Task: estimate the r2SCAN with half a core hole result for an O atom (neighbours Ga at 1.80 Å (which has 4 O), Ga at 1.86 Å (4 O), Zn at 1.99 Å (4 O)) in amorphous Ga-Zn mixed oxide with a molar Ga-to-Zn ratio of 5:1 (melt-quench model no. 3, without defects, 1 eV smearing, energy calibration from the experimental ZnO peak position) (remark: not checked against measurements; a learned potential made the glass).
Answer: O K-edge XANES peak cross-section (only peak) 1.05 Mb

Q: What does LAK with a full core hole on r2SCAN geometries give for an O atom (neighbours Ga at 1.87 Å (which has 4 O), Zn at 1.99 Å (5 O), In at 2.22 Å (6 O), In at 2.29 Å (6 O)) in melt-quenched amorphous InGaZnO₄ (quench rate 3 K/ps) (melt-quench model no. 8, without defects, 1 eV smearing, energy calibration from the experimental ZnO peak position) (remark: not checked against measurements; a learned potential made the glass)?
A: The σ_peak (O K-edge absorption, 1st of 4 peaks) is 1.04 Mb, the O K-edge absorption cross section at the 2nd of 4 peaks is 1.01 Mb, the oxygen K-edge X-ray absorption cross section at peak 3 of 4 is 0.46 Mb and the σ_peak (O K-edge, peak 4 of 4) is 0.42 Mb.